Computed values

r2SCAN on HSE06 geometries predicts that germanium substituting for zirconium (Ge<sub>Zr</sub>) in baddeleyite (ZrO<sub>2</sub>) (charge -1, spin 1/2, about C1 symmetry, nucleus: Zr with 7 O at 2.04 to 2.28 Å, 3.65 Å from the atom with the most spin) (remark: this charge is never the stable one) has a ⁹¹Zr nuclear quadrupole coupling constant (NQCC) of -21.6 MHz and an integrated spin magnetization in the atom's Voronoi volume of 0.012 electrons.